Calculated properties

| Crystal | Symmetry | System | Method | Remark | Substitution energy E_sub [eV] |
|---|---|---|---|---|---|
| WMo₂C₃ | P6̄m2, #187 | substitutional Hf on the W site, 1/4 substitution | DFT-LDA | - | 0.7 |
| Hf2Ta2NbC5 | C2/m | B substituting for C (next to 1 Hf, 2 Nb and 3 Ta), 1 in 15 | DFT (PBEsol) | - | 0.2 |
| TaNbSe₂Te₂ | P6̄m2, #187 | substitutional vanadium on the Nb site, 1/4 substitution | DFT (PBE) | doubtful: it includes the strain energy of another functional's geometry | 0.6 |
| γ-Ge3N4 | Fd-3m | S substituting for N, 1 in 16 | MACE-MPA-0 (machine-learned potential) | - | 2.2 |
| InGaSeTe | P6̄m2, #187 | substitutional Sn on the Ga site, at a (0001) biaxial strain of -0.5% (ordered structure's axes), site fraction 1/8 | SevenNet-0 (machine-learned potential) | doubtful: it includes the strain energy of another functional's geometry | 0.4 |
| AlBAs₂ | R3m, #160 | substitutional Si on the B site, 1/7 substitution | DFT (PBE) | - | -0.2 |
| Sn₂Se₃S | - | substitutional vanadium on the Sn site (next to 6 Se) in a sheet, 1/12 substitution | DFT (PBE) | - | -0.2 |
| HfMo₂ | Fd3̄m, #227 | substitutional Zr on the Hf site, 1/8 substitution | DFT (PBEsol) | - | 0.1 |
| hexagonal magnesium diboride | - | substitutional O on the B site, 1/16 substitution | SevenNet-l3i5 (machine-learned potential) | - | -1.8 |
| 2H-SiC | P63mc | Cl substituting for C, 1 in 18 | DFT (PBE) | doubtful: it includes the strain energy of another functional's geometry | 6.6 |
| Mn₂IrCoGe₂ | P6̄m2, #187 | substitutional Ru on the Ir site, 1/6 substitution | RPBE | doubtful: it includes the strain energy of another functional's geometry | 0.3 |
| SnGeSe4 | P2/m | P substituting for Se (next to 2 Ge and 1 Sn), 1 in 16 | r2SCAN+D3(BJ) | - | 1.8 |
| Ag2Se | P212121 | As substituting for Se, 1 in 8 | LAK | doubtful: it includes the strain energy of another functional's geometry | 1.3 |
| Pt₆TiSi₂ | P3, #143 | substitutional Zn on the Si site (site 1 of 2), 1/6 substitution | PET-OMat-S (machine-learned potential) | - | 0.3 |
| ZnHgSSe | Pmm2, #25 | substitutional In on the Hg site, 1/8 substitution | PBE+D3(BJ) | doubtful: it includes the strain energy of another functional's geometry | -0.2 |
| TaMoSe4 | P-6m2 | Bi substituting for Se (next to 3 Mo), 1 in 16 | PBE+D3(BJ) | - | 1.9 |